With r2SCAN+SOC, we obtain for a (001) slab of PoSe3 (#229) (17.6 Å film) (remark: doubtful) a work function φ of 5.18 eV.

Calculations on a neutral missing Ga atom (v_Ga) (site 3 of 3) in indium gallium antimonide In4Ga3Sb7 (#44) (28-atom cell, from the pure elements) with DFT-LDA (remark: doubtful: it includes the strain energy of another functional's geometry) yield a formation energy E_f of 2.44 eV.

With DFT (PBEsol), we obtain for a (010) slab of barium molybdenum oxide Ba3MoO6 (#12) (12.1 Å film) (remark: doubtful: the cells may differ in a second way, such as a distortion that only some of them made, so their differences needn't come from the stated change) an electron affinity χ of 2.27 eV.

With DFT (PBEsol), we obtain for a neutral missing Se atom (v_Se) (site 2 of 3) in Cd4Hg3Se3Te4 (#8) (42-atom cell) a computed energy gap between occupied and unoccupied states of 0.034 eV.